DFT results

According to HSE06, Ba3GdIrO6 in R-3c, no. 167 has a calculated band gap of 3.31 eV.

At the r2SCAN level, Ba3Pb(SO4)4 in Pm shows a calculated band gap of 5.57 eV.

According to r2SCAN, Sr3Au2In4 in C2/m, no. 12 has a calculated band gap of 0.00 eV.

According to HSE06, SbAsO4 in P2_1/m, no. 11 has a calculated band gap of 4.71 eV.

At the HSE06 level, InCr4S8 in F-43m shows a calculated band gap of 0.00 eV.

At the HSE06 level, TlScIn2Cl6 in R-3, no. 148 shows a calculated band gap of 3.58 eV.

According to HSE06, Na2LiTiCl6 in P1, no. 1 has a calculated band gap of 2.76 eV.

At the HSE06 level, Li2Pd(OH)6 in P-3 shows a calculated band gap of 3.86 eV.

At the HSE06 level, C7H9AuCl2N in C2/m, no. 12 shows a calculated band gap of 2.35 eV.

According to HSE06, LiAgSb2Se4 in P2/m, no. 10 has a calculated band gap of 0.36 eV.

At the HSE06 level, Li2MnScS4 in P2/m, no. 10 shows a calculated band gap of 0.00 eV.

At the r2SCAN+U level, Rb3UF8 in I4/mmm shows a calculated band gap of 1.70 eV.